Computed values

We ran PET-OMAD-S (machine-learned potential) on Ga3B2Bi5 [I-4m2] and found that its bulk modulus is 52 GPa.